Relaxed structures from a DFT study of Cl on C's site at the C core of the basal 30° Shockley partial in SiC (P63mc)

They can include metastable forms and reference structures, such as a clean host or a free molecule. Learned potentials proposed many of the starting structures, and made any amorphous part.

The defect in the dipole's cell (C447ClSi448, charge +1), relaxed in r2SCAN:
896
Lattice="19.1785 -20.1684 -0.681 18.2296 20.1684 0.7312 0 0 12.3107" pbc="T T T"
Si 20.826 -2.2 0.129
C 15.404 -0.334 0.076
Si 11.793 0.271 0.117
C 17.264 -17.957 0.194
Si 20.824 -17.33 0.199
C 20.902 -5.354 0.239
Si 19.112 -4.73 0.225
C 19.059 -2.835 0.153
C 24.436 -2.8 0.183
Si 15.497 -2.223 0.185
Si 26.211 -2.137 0.195
C 15.549 -15.434 0.286
C 20.882 -15.441 0.251
Si 19.107 -14.808 0.261
C 19.139 -12.913 0.291
C 24.497 -12.923 0.316
Si 15.584 -12.289 0.324
Si 20.923 -12.288 0.292
C 15.593 -10.404 0.322
C 20.932 -10.397 0.302
Si 17.37 -9.773 0.301
Si 22.714 -9.761 0.324
C 17.364 -7.879 0.282
C 22.708 -7.861 0.317
Si 15.586 -7.262 0.297
Si 20.922 -7.244 0.282
C 15.567 -5.375 0.266
Si 13.79 -4.754 0.31
Si 24.477 -4.696 0.277
C 13.739 -2.858 0.259
C 13.805 -12.903 0.363
C 10.257 -10.388 0.425
C 26.288 -10.403 0.385
Si 12.038 -9.775 0.374
C 12.034 -7.891 0.354
Si 10.255 -7.285 0.419
Si 26.286 -7.211 0.392
C 10.251 -5.408 0.43
C 26.282 -5.3 0.358
C 10.224 -0.475 0.394
Si 28.071 -9.768 0.452
C 28.067 -7.857 0.477
Si 8.478 -4.778 0.511
Si 29.894 -4.699 0.543
Si 10.228 -2.254 0.456
C 31.672 -5.351 0.597
C 8.477 -2.902 0.565
C 29.939 -2.802 0.603
C 3.216 -2.844 0.668
Si 4.992 -2.222 0.659
Si 31.751 -2.192 0.69
Si 8.669 0.263 0.745
C 5.064 -0.326 0.759
C 31.877 -0.297 0.837
Si 3.31 0.315 0.781
Si 35.412 0.321 0.84
Si 30.14 0.344 0.91
C 3.416 2.204 0.879
C 8.814 2.142 1.016
C 30.2 2.243 1.025
Si 7.033 2.802 0.954
Si 33.734 2.846 0.962
C 7.078 4.694 1.002
Si 5.293 5.346 0.969
Si 7.109 7.863 1.044
Si 28.479 2.972 1.141
Si 10.698 5.297 1.129
Si 32.015 5.375 1.069
C 10.69 7.21 1.126
C 28.49 4.829 1.162
Si 26.71 5.421 1.239
C 26.708 7.3 1.231
Si 12.473 7.855 1.208
Si 28.488 7.905 1.171
C 12.464 9.754 1.217
Si 24.926 10.398 1.228
C 24.927 12.282 1.225
Si 12.472 12.923 1.249
C 25.001 2.253 1.314
C 12.5 4.684 1.26
C 23.184 4.754 1.32
Si 16.083 5.351 1.326
Si 21.408 5.374 1.34
C 16.054 7.246 1.283
C 21.385 7.266 1.308
Si 17.83 7.877 1.303
Si 23.155 7.897 1.284
C 17.818 9.766 1.292
C 23.149 9.778 1.266
Si 14.249 10.39 1.262
Si 19.596 10.399 1.293
C 14.252 12.29 1.283
C 19.602 12.293 1.301
Si 17.825 12.915 1.309
Si 23.156 12.909 1.271
C 17.85 14.805 1.341
C 23.172 14.794 1.304
Si 16.077 15.438 1.34
Si 21.405 15.431 1.34
Si 25.078 0.353 1.435
C 14.351 2.188 1.419
C 19.713 2.216 1.424
Si 12.529 2.785 1.357
Si 17.927 2.838 1.423
Si 23.228 2.866 1.369
C 17.87 4.726 1.356
C 16.127 17.333 1.402
Si 17.915 17.964 1.42
C 23.348 -0.297 1.523
Si 19.817 0.321 1.529
C 17.993 19.859 1.499
C 18.068 -0.322 1.566
Si 14.488 0.293 1.605
C 19.923 -17.958 1.723
Si 18.159 -17.328 1.741
C 16.4 -2.848 1.722
C 21.736 -2.823 1.69
Si 18.159 -2.211 1.678
Si 23.507 -2.181 1.686
C 12.744 -0.357 1.692
C 18.211 -15.439 1.794
Si 16.442 -14.805 1.824
Si 21.784 -14.811 1.8
C 21.815 -12.914 1.829
Si 18.25 -12.29 1.834
C 18.261 -10.402 1.838
Si 20.04 -9.768 1.838
C 14.701 -7.886 1.844
C 20.034 -7.872 1.823
Si 18.252 -7.254 1.814
C 18.231 -5.366 1.776
C 23.585 -5.335 1.818
Si 16.45 -4.742 1.787
Si 21.788 -4.718 1.772
C 27.208 -2.722 1.815
Si 12.844 -2.236 1.809
C 16.469 -12.913 1.854
Si 12.924 -12.276 1.912
Si 23.603 -12.291 1.853
C 12.929 -10.398 1.904
C 23.61 -10.395 1.869
Si 14.706 -9.776 1.865
Si 25.394 -9.759 1.915
C 25.389 -7.848 1.92
Si 12.923 -7.275 1.881
Si 23.6 -7.23 1.86
C 12.91 -5.393 1.863
Si 27.192 -4.655 1.903
Si 9.364 -9.776 1.973
C 9.361 -7.898 1.959
Si 7.588 -7.278 2.024
Si 28.966 -7.224 2.034
Si 11.134 -4.776 1.96
C 11.102 -2.892 1.982
C 7.595 -5.401 2.05
C 28.976 -5.319 2.051
Si 5.832 -4.75 2.111
Si 7.64 -2.245 2.142
Si 29.051 -2.159 2.144
Si 32.579 -4.722 2.16
C 5.861 -2.857 2.176
C 32.629 -2.826 2.228
Si 2.34 -2.208 2.22
Si 34.426 -2.201 2.268
C 7.735 -0.354 2.26
C 2.41 -0.313 2.298
Si 0.656 0.32 2.319
Si 5.982 0.296 2.311
Si 27.636 0.551 2.347
C 34.514 -0.306 2.367
Si 32.757 0.329 2.403
Si 4.328 2.828 2.438
C 29.273 -0.293 2.455
C 6.103 2.184 2.457
C 32.841 2.22 2.496
C 4.385 4.718 2.491
Si 9.774 2.731 2.628
Si 31.089 2.861 2.566
C 9.79 4.648 2.633
C 31.123 4.751 2.614
Si 7.997 5.313 2.565
C 8.007 7.223 2.587
C 27.621 2.37 2.704
Si 29.369 5.419 2.693
C 29.376 7.297 2.702
Si 9.792 7.85 2.655
C 9.787 9.754 2.68
Si 11.569 10.393 2.746
Si 25.853 2.919 2.823
C 25.828 4.792 2.797
Si 13.4 5.331 2.799
Si 24.056 5.398 2.843
C 13.377 7.231 2.761
C 18.723 7.256 2.849
C 24.043 7.283 2.82
Si 15.156 7.868 2.81
Si 20.495 7.885 2.845
Si 25.818 7.903 2.777
C 15.144 9.759 2.807
C 20.486 9.771 2.83
C 25.815 9.778 2.758
Si 16.925 10.395 2.829
Si 22.261 10.403 2.81
C 11.569 12.3 2.773
C 16.931 12.291 2.843
C 22.266 12.292 2.812
Si 15.151 12.915 2.831
Si 20.493 12.915 2.84
C 11.605 2.13 2.889
C 22.362 2.23 2.927
Si 15.25 2.825 2.944
Si 20.585 2.849 2.948
C 15.196 4.714 2.865
C 20.531 4.737 2.891
Si 18.751 5.363 2.887
C 15.176 14.807 2.863
C 20.514 14.802 2.872
Si 18.744 15.436 2.89
C 18.79 17.33 2.948
C 26.057 -0.247 2.989
Si 22.455 0.336 3.042
C 17.049 2.207 2.972
C 15.438 -0.336 3.129
C 20.71 -0.312 3.086
Si 17.174 0.312 3.086
C 19.059 -2.836 3.231
Si 20.824 -2.199 3.208
Si 11.789 0.239 3.247
C 17.263 -17.956 3.27
Si 20.823 -17.33 3.275
C 20.881 -15.44 3.329
Si 19.107 -14.808 3.338
C 15.574 -5.381 3.341
C 20.902 -5.355 3.318
Si 19.113 -4.731 3.303
C 13.764 -2.875 3.327
C 24.452 -2.787 3.259
Si 15.51 -2.225 3.252
Si 26.239 -2.117 3.279
C 15.549 -15.434 3.362
C 13.805 -12.904 3.44
C 19.138 -12.913 3.368
C 24.497 -12.923 3.393
Si 15.584 -12.29 3.4
Si 20.923 -12.288 3.369
C 15.594 -10.406 3.398
C 20.932 -10.398 3.38
Si 12.038 -9.779 3.45
Si 17.372 -9.774 3.378
Si 22.714 -9.763 3.402
C 12.035 -7.897 3.43
C 17.367 -7.882 3.358
C 22.708 -7.863 3.395
Si 15.59 -7.267 3.372
Si 20.922 -7.245 3.36
C 26.284 -5.3 3.434
Si 13.797 -4.765 3.377
Si 24.482 -4.69 3.354
C 10.257 -10.391 3.503
C 26.288 -10.404 3.463
Si 28.071 -9.768 3.529
Si 10.253 -7.297 3.486
Si 26.287 -7.211 3.469
C 10.247 -5.43 3.494
C 28.068 -7.857 3.554
Si 8.478 -4.793 3.586
Si 29.893 -4.7 3.626
Si 10.238 -2.326 3.59
C 31.671 -5.351 3.676
C 8.475 -2.917 3.654
C 3.209 -2.845 3.744
C 29.935 -2.804 3.694
Si 4.983 -2.22 3.729
Si 31.745 -2.187 3.775
C 5.048 -0.325 3.815
Si 3.303 0.315 3.847
C 31.857 -0.293 3.934
Si 8.58 0.257 3.858
Si 35.413 0.322 3.916
Si 30.1 0.352 4.005
C 3.414 2.205 3.955
Si 7.027 2.805 4.03
Si 33.734 2.846 4.039
Si 5.293 5.346 4.046
C 8.807 2.136 4.097
C 30.203 2.241 4.109
C 7.078 4.695 4.08
Si 32.016 5.374 4.146
Si 7.109 7.862 4.12
C 10.216 -0.513 4.152
Si 28.474 2.928 4.228
C 28.486 4.804 4.244
Si 10.701 5.299 4.198
C 10.691 7.211 4.203
Si 28.487 7.904 4.249
C 12.506 4.686 4.327
Si 26.712 5.415 4.318
C 26.709 7.295 4.309
Si 12.474 7.855 4.283
C 12.465 9.753 4.294
C 23.149 9.777 4.343
Si 14.249 10.391 4.339
Si 24.925 10.398 4.305
C 24.927 12.282 4.301
Si 12.472 12.923 4.326
Si 23.155 12.908 4.347
C 25.001 2.262 4.388
Si 12.544 2.793 4.41
Si 23.228 2.867 4.444
C 17.87 4.727 4.433
C 23.184 4.755 4.397
Si 16.083 5.352 4.401
Si 21.407 5.374 4.418
C 16.054 7.246 4.36
C 21.385 7.266 4.386
Si 17.83 7.877 4.381
Si 23.154 7.897 4.361
C 17.818 9.766 4.37
Si 19.596 10.399 4.37
C 14.252 12.29 4.36
C 19.602 12.292 4.378
Si 17.825 12.915 4.387
C 17.849 14.804 4.419
C 23.17 14.792 4.378
Si 16.077 15.438 4.417
Si 21.403 15.431 4.416
Si 25.117 0.37 4.496
C 14.366 2.189 4.487
C 19.714 2.216 4.503
Si 17.929 2.838 4.499
C 16.127 17.333 4.479
Si 17.914 17.964 4.497
C 18.07 -0.322 4.645
C 23.368 -0.288 4.584
Si 14.552 0.295 4.64
Si 19.818 0.321 4.609
C 17.992 19.859 4.576
C 12.855 -0.372 4.72
C 19.922 -17.959 4.801
Si 18.157 -17.328 4.818
Si 21.79 -4.717 4.849
C 16.404 -2.85 4.8
C 21.739 -2.82 4.766
Si 18.162 -2.211 4.757
Si 23.511 -2.174 4.759
C 18.21 -15.439 4.872
Si 16.441 -14.805 4.902
Si 21.782 -14.809 4.878
C 16.469 -12.913 4.932
C 21.815 -12.913 4.907
Si 18.25 -12.29 4.912
Si 23.604 -12.292 4.93
C 18.261 -10.402 4.916
C 23.61 -10.396 4.948
Si 14.71 -9.782 4.942
Si 20.04 -9.768 4.915
C 14.71 -7.897 4.921
C 20.034 -7.873 4.901
Si 18.253 -7.256 4.891
Si 23.6 -7.23 4.936
C 12.935 -5.427 4.937
C 18.233 -5.367 4.854
C 23.586 -5.335 4.892
Si 16.452 -4.744 4.862
C 27.199 -2.732 4.896
Si 12.885 -2.267 4.864
Si 12.924 -12.277 4.989
C 12.93 -10.399 4.982
Si 25.394 -9.759 4.992
C 9.361 -7.901 5.037
C 25.39 -7.848 4.998
Si 12.935 -7.295 4.955
Si 11.161 -4.849 5.006
Si 27.19 -4.658 4.981
C 11.175 -3.018 5.015
Si 9.363 -9.779 5.051
Si 7.586 -7.282 5.101
Si 28.965 -7.225 5.112
C 7.589 -5.405 5.129
C 28.973 -5.323 5.13
Si 5.824 -4.757 5.186
Si 32.581 -4.724 5.237
C 5.839 -2.869 5.25
Si 7.598 -2.252 5.204
Si 29.022 -2.148 5.223
C 32.634 -2.829 5.304
Si 2.338 -2.209 5.297
Si 34.428 -2.201 5.344
C 7.603 -0.359 5.319
C 2.41 -0.313 5.375
C 34.522 -0.306 5.442
Si 0.654 0.319 5.396
Si 5.91 0.303 5.376
C 29.161 -0.262 5.516
Si 32.769 0.331 5.472
C 6.092 2.187 5.534
Si 4.321 2.834 5.515
C 32.845 2.221 5.574
Si 31.093 2.864 5.64
C 4.383 4.721 5.569
Si 8.001 5.311 5.638
Si 9.798 2.739 5.685
C 9.797 4.649 5.706
C 31.125 4.752 5.691
C 8.008 7.22 5.665
Si 9.793 7.85 5.732
C 27.592 2.374 5.778
Si 29.37 5.421 5.763
C 13.377 7.231 5.837
C 29.377 7.298 5.777
C 9.787 9.754 5.758
C 25.814 9.777 5.835
Si 11.57 10.393 5.823
C 10.251 -0.522 5.929
Si 25.839 2.929 5.898
C 15.196 4.715 5.943
C 25.822 4.799 5.876
Si 13.402 5.333 5.871
Si 24.052 5.401 5.921
C 18.723 7.256 5.927
C 24.041 7.285 5.898
Si 15.157 7.868 5.887
Si 20.495 7.885 5.923
Si 25.817 7.902 5.853
C 15.144 9.759 5.884
C 20.486 9.771 5.907
Si 16.926 10.395 5.907
Si 22.261 10.402 5.887
C 11.569 12.299 5.85
C 16.931 12.291 5.921
C 22.266 12.291 5.89
Si 15.152 12.915 5.909
Si 20.492 12.914 5.918
C 15.177 14.806 5.941
C 20.513 14.801 5.95
C 25.95 -0.284 6.045
C 11.646 2.157 5.95
C 17.05 2.206 6.049
C 22.365 2.231 6.005
Si 15.255 2.828 6.014
Si 20.586 2.848 6.027
C 20.532 4.737 5.969
Si 18.751 5.362 5.965
Si 18.743 15.436 5.967
C 18.788 17.33 6.026
Si 22.466 0.336 6.112
Si 27.591 0.555 6.141
C 15.441 -0.338 6.205
C 20.717 -0.311 6.164
Si 11.888 0.272 6.157
Si 17.18 0.312 6.167
C 17.263 -17.956 6.349
C 19.061 -2.835 6.31
C 24.435 -2.8 6.338
Si 15.518 -2.228 6.33
Si 20.827 -2.199 6.286
Si 20.82 -17.329 6.353
C 15.549 -15.434 6.441
C 20.88 -15.44 6.406
Si 19.106 -14.807 6.416
C 19.139 -12.912 6.446
Si 20.923 -12.288 6.447
C 17.368 -7.882 6.437
Si 15.591 -7.268 6.449
Si 20.922 -7.245 6.438
C 15.576 -5.381 6.419
C 20.902 -5.354 6.395
Si 13.802 -4.77 6.45
Si 19.114 -4.73 6.381
Si 24.476 -4.696 6.432
C 13.766 -2.874 6.41
Si 26.211 -2.137 6.351
C 13.804 -12.903 6.519
C 24.501 -12.927 6.471
Si 15.584 -12.291 6.479
C 15.595 -10.406 6.478
C 20.933 -10.398 6.458
C 26.288 -10.405 6.541
Si 12.038 -9.781 6.528
Si 17.372 -9.775 6.456
Si 22.714 -9.762 6.479
C 12.036 -7.899 6.508
C 22.709 -7.861 6.472
Si 26.286 -7.211 6.547
C 26.282 -5.3 6.513
Si 10.257 -2.338 6.475
C 10.257 -10.39 6.582
Si 28.071 -9.768 6.607
C 28.067 -7.857 6.633
Si 10.252 -7.305 6.563
C 10.247 -5.435 6.56
Si 8.478 -4.791 6.652
Si 29.894 -4.699 6.699
C 8.488 -2.903 6.703
C 31.672 -5.351 6.753
C 3.207 -2.846 6.824
C 29.939 -2.802 6.759
Si 4.977 -2.224 6.805
Si 31.751 -2.192 6.846
Si 8.646 0.247 6.756
C 5.031 -0.329 6.897
Si 3.29 0.315 6.931
C 31.877 -0.297 6.993
Si 35.411 0.322 6.996
C 3.411 2.205 7.032
Si 30.14 0.344 7.066
Si 7.037 2.789 7.097
Si 33.733 2.846 7.118
Si 5.297 5.341 7.122
C 8.847 2.108 7.153
C 30.201 2.243 7.181
C 7.088 4.683 7.155
Si 32.014 5.374 7.225
Si 7.111 7.861 7.197
Si 28.48 2.972 7.297
C 28.49 4.829 7.318
Si 10.702 5.3 7.276
C 10.691 7.21 7.281
Si 28.487 7.903 7.327
C 12.508 4.695 7.407
Si 26.71 5.421 7.395
C 16.054 7.246 7.438
C 26.708 7.299 7.387
Si 12.475 7.855 7.361
Si 23.154 7.896 7.439
C 12.465 9.753 7.371
C 17.818 9.765 7.448
C 23.149 9.777 7.421
Si 14.249 10.39 7.417
Si 19.596 10.399 7.448
Si 24.925 10.396 7.382
C 14.253 12.29 7.438
C 24.926 12.279 7.378
Si 12.472 12.923 7.404
Si 23.154 12.906 7.425
C 25.001 2.253 7.47
Si 12.556 2.815 7.476
Si 23.228 2.866 7.525
C 17.869 4.726 7.512
C 23.184 4.754 7.476
Si 16.083 5.352 7.48
Si 21.407 5.374 7.496
C 21.385 7.265 7.464
Si 17.83 7.877 7.459
C 19.602 12.292 7.456
Si 17.825 12.915 7.465
C 17.849 14.804 7.497
C 23.168 14.79 7.457
Si 16.077 15.438 7.496
Si 21.4 15.429 7.494
Si 25.078 0.353 7.591
C 14.365 2.19 7.563
C 19.713 2.216 7.581
Si 17.927 2.838 7.578
C 16.126 17.333 7.558
Si 17.913 17.964 7.576
C 18.068 -0.321 7.726
C 23.348 -0.297 7.68
Si 14.547 0.298 7.701
Si 19.818 0.321 7.688
C 17.991 19.859 7.656
C 21.736 -2.823 7.847
Si 18.162 -2.211 7.836
Si 23.507 -2.181 7.843
C 12.782 -0.36 7.763
C 19.922 -17.958 7.879
Si 18.157 -17.328 7.896
C 18.21 -15.438 7.95
C 18.231 -5.366 7.932
Si 16.451 -4.742 7.942
Si 21.788 -4.718 7.928
C 16.402 -2.847 7.881
Si 12.877 -2.261 7.938
Si 16.442 -14.805 7.98
Si 21.783 -14.81 7.954
C 16.469 -12.913 8.01
C 21.816 -12.914 7.985
Si 18.25 -12.29 7.99
Si 23.604 -12.291 8.006
C 18.261 -10.402 7.995
C 23.61 -10.396 8.024
Si 14.708 -9.778 8.02
Si 20.04 -9.768 7.993
C 14.705 -7.89 7.999
C 20.034 -7.872 7.979
Si 12.929 -7.287 8.032
Si 18.253 -7.255 7.969
Si 23.6 -7.23 8.016
C 12.924 -5.406 8.012
C 23.585 -5.335 7.973
Si 11.156 -4.828 8.049
C 11.126 -2.924 8.045
C 27.208 -2.722 7.97
Si 12.924 -12.276 8.069
C 12.929 -10.397 8.061
Si 9.365 -9.775 8.131
Si 25.394 -9.76 8.07
C 9.363 -7.892 8.119
C 25.389 -7.849 8.075
Si 27.192 -4.655 8.058
Si 7.584 -7.285 8.176
Si 28.966 -7.224 8.189
C 7.588 -5.405 8.197
C 28.976 -5.319 8.206
Si 5.823 -4.755 8.26
Si 32.579 -4.723 8.316
C 5.858 -2.86 8.322
Si 7.626 -2.258 8.266
Si 29.051 -2.159 8.299
C 32.629 -2.826 8.384
Si 2.337 -2.209 8.376
Si 34.426 -2.201 8.424
C 7.711 -0.352 8.356
Si 5.936 0.294 8.421
C 2.406 -0.313 8.456
C 34.514 -0.306 8.523
Si 0.652 0.32 8.476
Si 27.637 0.551 8.502
C 29.274 -0.293 8.61
Si 32.757 0.329 8.559
C 6.103 2.18 8.605
Si 4.319 2.829 8.589
C 4.386 4.718 8.646
C 32.841 2.22 8.652
Si 31.089 2.862 8.722
Si 8.001 5.311 8.714
C 8.009 7.219 8.742
Si 9.785 2.731 8.76
C 9.798 4.637 8.784
C 31.123 4.751 8.77
Si 29.369 5.419 8.849
Si 9.793 7.851 8.81
C 9.787 9.754 8.836
C 27.621 2.37 8.86
C 13.377 7.233 8.916
C 29.376 7.297 8.858
Si 25.818 7.904 8.932
C 25.816 9.78 8.914
Si 11.57 10.393 8.901
C 11.569 12.299 8.928
C 11.659 2.17 9.038
Si 25.854 2.919 8.979
C 15.194 4.714 9.021
C 20.53 4.737 9.047
C 25.828 4.793 8.952
Si 13.402 5.337 8.955
Si 18.749 5.362 9.043
Si 24.056 5.398 8.999
C 18.722 7.256 9.005
C 24.044 7.284 8.975
Si 15.157 7.868 8.966
Si 20.495 7.885 9.001
C 15.144 9.759 8.962
C 20.486 9.771 8.985
Si 16.926 10.395 8.984
Si 22.261 10.402 8.965
C 16.931 12.291 8.999
C 22.266 12.291 8.968
Si 15.151 12.915 8.987
Si 20.492 12.914 8.996
C 15.176 14.807 9.019
C 20.513 14.801 9.029
Si 18.743 15.435 9.045
C 26.057 -0.247 9.144
C 17.045 2.206 9.128
C 22.361 2.231 9.084
Si 15.252 2.828 9.101
Si 20.583 2.849 9.105
C 18.788 17.329 9.104
C 20.707 -0.311 9.245
Si 17.165 0.311 9.245
Si 22.454 0.336 9.199
C 15.409 -0.331 9.288
Si 12.175 0.402 9.294
C 17.263 -17.956 9.426
Si 20.822 -17.33 9.43
C 19.057 -2.834 9.39
C 24.452 -2.788 9.415
Si 15.507 -2.224 9.409
Si 20.823 -2.199 9.365
Si 26.239 -2.117 9.435
Cl 10.231 -0.496 9.418
C 15.549 -15.434 9.518
C 20.882 -15.44 9.484
Si 19.107 -14.808 9.494
C 19.139 -12.913 9.524
C 24.498 -12.921 9.549
Si 20.923 -12.288 9.525
C 20.932 -10.398 9.535
Si 17.371 -9.773 9.534
C 17.366 -7.88 9.514
C 22.708 -7.862 9.55
Si 15.588 -7.265 9.528
Si 20.922 -7.244 9.516
C 15.568 -5.377 9.497
C 20.9 -5.354 9.474
Si 13.793 -4.764 9.535
Si 19.112 -4.73 9.46
Si 24.483 -4.69 9.509
C 13.748 -2.866 9.483
C 13.805 -12.903 9.597
Si 15.585 -12.289 9.557
C 15.594 -10.404 9.555
C 26.288 -10.405 9.618
Si 12.037 -9.775 9.606
Si 22.714 -9.762 9.557
C 12.035 -7.886 9.586
Si 10.256 -7.283 9.642
Si 26.287 -7.211 9.624
C 10.255 -5.379 9.645
C 26.285 -5.3 9.589
C 10.257 -10.386 9.66
Si 28.071 -9.768 9.684
C 28.068 -7.857 9.71
Si 8.444 -4.821 9.739
Si 10.255 -2.715 9.654
C 31.671 -5.351 9.831
Si 29.893 -4.7 9.781
C 8.461 -2.921 9.79
C 29.935 -2.804 9.849
C 3.214 -2.844 9.899
Si 4.988 -2.221 9.885
Si 31.745 -2.187 9.93
C 5.06 -0.324 9.966
Si 3.305 0.314 10.002
Si 8.312 0.384 9.996
C 31.857 -0.293 10.089
Si 35.414 0.322 10.073
C 3.415 2.204 10.109
Si 30.1 0.352 10.161
C 8.812 2.142 10.239
Si 6.999 2.832 10.184
Si 33.734 2.846 10.195
C 7.079 4.703 10.233
Si 5.288 5.35 10.201
C 30.203 2.241 10.265
Si 32.016 5.375 10.302
Si 7.11 7.862 10.276
Si 28.474 2.929 10.384
C 28.486 4.805 10.399
Si 10.699 5.3 10.361
C 10.69 7.21 10.358
Si 12.474 7.854 10.44
Si 28.487 7.907 10.405
C 12.465 9.753 10.45
C 25.001 2.263 10.543
C 12.505 4.702 10.49
Si 26.712 5.416 10.473
C 16.053 7.246 10.516
C 21.385 7.266 10.541
C 26.71 7.297 10.464
Si 17.83 7.877 10.537
Si 23.155 7.897 10.516
C 17.818 9.765 10.526
C 23.15 9.778 10.499
Si 14.249 10.39 10.495
Si 19.596 10.399 10.526
Si 24.925 10.399 10.46
C 14.252 12.29 10.516
C 19.602 12.292 10.534
C 24.928 12.284 10.457
Si 12.471 12.923 10.482
Si 17.825 12.915 10.543
Si 23.155 12.908 10.503
C 23.171 14.794 10.534
C 14.357 2.192 10.647
Si 12.548 2.829 10.61
Si 23.228 2.867 10.6
C 17.867 4.726 10.59
C 23.184 4.755 10.553
Si 16.081 5.351 10.56
Si 21.407 5.374 10.573
C 17.85 14.804 10.575
Si 16.077 15.438 10.573
Si 21.403 15.431 10.571
C 16.128 17.333 10.635
C 23.368 -0.288 10.74
Si 25.117 0.37 10.651
C 19.709 2.216 10.659
Si 17.924 2.837 10.658
Si 17.915 17.964 10.654
C 17.994 19.859 10.734
C 18.053 -0.321 10.806
Si 14.535 0.298 10.834
Si 19.809 0.32 10.766
C 21.74 -2.82 10.921
Si 18.154 -2.21 10.915
Si 23.511 -2.174 10.914
C 12.783 -0.345 10.892
C 19.925 -17.959 10.957
Si 18.159 -17.329 10.974
C 18.211 -15.439 11.028
Si 21.782 -14.809 11.033
Si 18.25 -7.254 11.047
C 18.228 -5.364 11.01
C 23.586 -5.335 11.047
Si 16.445 -4.74 11.022
Si 21.789 -4.717 11.004
C 16.391 -2.844 10.96
Si 12.867 -2.246 11.024
Si 16.442 -14.805 11.058
C 16.469 -12.912 11.088
C 21.815 -12.913 11.062
Si 12.924 -12.274 11.145
Si 18.25 -12.289 11.068
Si 23.603 -12.29 11.086
C 12.929 -10.394 11.138
C 18.26 -10.401 11.072
C 23.61 -10.395 11.102
Si 14.708 -9.777 11.098
Si 20.039 -9.768 11.071
Si 25.394 -9.759 11.147
C 14.705 -7.889 11.077
C 20.032 -7.872 11.056
Si 12.93 -7.284 11.116
Si 23.6 -7.23 11.092
C 12.924 -5.406 11.097
Si 27.19 -4.658 11.137
C 27.199 -2.732 11.051
Si 9.367 -9.769 11.207
C 9.367 -7.882 11.194
C 25.39 -7.848 11.153
Si 11.159 -4.824 11.206
C 11.139 -2.942 11.201
Si 7.585 -7.282 11.261
Si 28.965 -7.225 11.267
C 7.589 -5.404 11.29
C 28.973 -5.323 11.285
Si 5.823 -4.754 11.344
Si 32.581 -4.724 11.393
C 5.854 -2.862 11.402
Si 7.619 -2.251 11.381
Si 29.022 -2.148 11.378
C 32.634 -2.829 11.459
Si 2.344 -2.208 11.454
Si 34.428 -2.201 11.5
C 7.649 -0.354 11.495
C 2.422 -0.313 11.534
Si 5.916 0.305 11.544
C 34.522 -0.306 11.598
Si 0.66 0.319 11.554
Si 32.769 0.331 11.627
C 29.161 -0.263 11.671
C 6.093 2.191 11.688
C 32.845 2.221 11.729
Si 4.318 2.835 11.671
C 4.383 4.722 11.724
Si 31.093 2.864 11.796
C 31.125 4.753 11.846
Si 7.999 5.315 11.802
C 8.007 7.223 11.821
C 27.592 2.374 11.933
Si 9.793 2.734 11.879
C 9.791 4.647 11.862
Si 29.371 5.421 11.918
C 29.377 7.299 11.932
Si 9.792 7.851 11.889
C 9.787 9.754 11.914
C 25.823 4.8 12.031
Si 13.398 5.335 12.042
C 13.376 7.232 11.996
Si 15.156 7.868 12.044
Si 25.819 7.905 12.009
C 15.144 9.759 12.04
C 25.817 9.783 11.991
Si 11.569 10.393 11.979
Si 22.262 10.403 12.043
C 11.569 12.299 12.006
C 22.267 12.293 12.046
C 11.628 2.163 12.114
Si 25.839 2.93 12.053
C 15.192 4.713 12.101
C 20.531 4.737 12.124
Si 18.751 5.362 12.12
Si 24.053 5.402 12.076
C 18.723 7.256 12.082
C 24.043 7.287 12.053
Si 20.495 7.885 12.078
C 20.486 9.772 12.063
Si 16.925 10.395 12.062
C 16.931 12.291 12.076
Si 15.151 12.915 12.064
Si 20.493 12.915 12.074
C 15.177 14.806 12.096
C 20.515 14.803 12.106
Si 18.745 15.436 12.123
C 25.95 -0.285 12.2
C 17.041 2.206 12.208
C 22.365 2.231 12.16
Si 15.245 2.825 12.19
Si 20.585 2.848 12.182
C 18.792 17.331 12.182
C 20.716 -0.312 12.316
Si 17.158 0.311 12.332
Si 22.465 0.336 12.266
Si 27.591 0.555 12.296
